DFT results

unterminated rutile TiO2(110), recoil ejection of Ti from the surface, Ti bonded to 5 O atoms of the slab and 1.44 Å lower than the highest atom, initial velocity along the outward normal, 1.15 nm² supercell, T = 0 K by DFT-r2SCAN -> average Ti-O bond length to the surface before the kick 1.91 Å, initial Bader charge of the Ti recoil atom 2.24 e, pre-recoil average Bader net charge of the oxygen atoms bonded to it -1.16 e